DFT results

According to PBEsol, CuAlSSe in Pmm2 has an orientationally averaged effective hole mass (harmonic average) of 0.405 m₀, a modulus of rigidity (Hill average) of 31.27 GPa, an E$_{VRH}$ of 83.25 GPa, a Poisson's ratio from the Hill-averaged bulk and shear moduli of 0.331 and an isotropic aggregate V$_P$ of 5.386 km s⁻¹.
According to PBEsol, intermetallic NiAu in C2/m (under biaxial strain of -2% in the (100) plane) has a volume of 13.4 Å³/atom.
At the PBEsol level, ordered TaMoS$_{2.5}$Se$_{1.5}$ in Pm shows a calculated band gap of 0.00 eV.
At the PET-MAD-S 1.6 (machine-learned potential) level, YIn$_2$AlN$_4$ (yttrium indium aluminum nitride) in I$\bar{4}$m2 shows a lowest optical phonon frequency at Γ (imaginary shown as negative) of -254.1 1/cm.